Simulation summary

Formula & Case & Theory & Shortest bond between an Rh atom of the adsorbate and an Rh atom of the surface [Å] \\
\hline
Rh adatom on I/Rh(111) at a precoverage of 4.0 I per nm² & 1.01 nm² cell & rev-vdW-DF2 & 2.58 \\